DFT results

Calculations on amorphous Hf75Nb25 oxide with r2SCAN with HSE06's shift (remark: a learned potential made the glass) yield a calculated Tauc gap of 4.16 eV and a refractive index at 633 nm of 2.180.

Calculations on amorphous Ge34S43Se23 with r2SCAN with HSE06's shift (remark: a learned potential made the glass; this method failed a lab check: Tauc gap, between like materials) yield a calculated Tauc gap of 1.91 eV.

With r2SCAN with HSE06's shift, we obtain for amorphous Ge11Se84Te5 (remark: a learned potential made the glass; this method failed a lab check: Tauc gap, between like materials) a calculated Tauc gap of 1.55 eV.

With r2SCAN with HSE06's shift, we obtain for a-Si-Ge-P-O (cation ratio Si:Ge:P = 80:14:6) (remark: a learned potential made the glass) a calculated Tauc gap of 6.33 eV and a refractive index at 633 nm of 1.483.

With r2SCAN with HSE06's shift, we obtain for a-Hf-Ba-O (cation ratio Hf:Ba = 83:17) (remark: a learned potential made the glass) a calculated Tauc gap of 5.47 eV and a refractive index at 633 nm of 2.023.

Calculations on amorphous silicon boron magnesium aluminum oxide (Si0.59B0.24Mg0.09Al0.08O1.75) with r2SCAN with HSE06's shift (remark: a learned potential made the glass) yield a calculated Tauc gap of 7.07 eV and a refractive index at 633 nm of 1.496.

With r2SCAN with HSE06's shift, we obtain for a-Se-Sb-Si-Ag (19 at.% Sb, 14 at.% Si and 5 at.% Ag, balance Se) (remark: a learned potential made the glass; this method failed a lab check: Tauc gap, between like materials) a calculated Tauc gap of 1.64 eV.

Calculations on a-Ta-Y-Zr-O (cation ratio Ta:Y:Zr = 80:14:6) with r2SCAN with HSE06's shift (remark: a learned potential made the glass) yield a calculated Tauc gap of 4.75 eV and a refractive index at 633 nm of 2.062.

Calculations on amorphous barium hafnium silicon niobium oxide (Ba0.31Hf0.28Si0.21Nb0.2O1.79) with r2SCAN with HSE06's shift (remark: a learned potential made the glass) yield a calculated Tauc gap of 4.77 eV and a refractive index at 633 nm of 1.874.

With r2SCAN with HSE06's shift, we obtain for amorphous hafnium lanthanum yttrium aluminum oxide (Hf0.64La0.18Y0.11Al0.07O1.82) (remark: a learned potential made the glass) a calculated Tauc gap of 5.57 eV and a refractive index at 633 nm of 2.038.

Calculations on amorphous Ge24In19Te51S6 with r2SCAN with HSE06's shift (remark: a learned potential made the glass; this method failed a lab check: Tauc gap, between like materials) yield a calculated Tauc gap of 0.600 eV.

With r2SCAN with HSE06's shift, we obtain for amorphous Ge34As21Se45 (remark: a learned potential made the glass; this method failed a lab check: Tauc gap, between like materials) a calculated Tauc gap of 1.21 eV.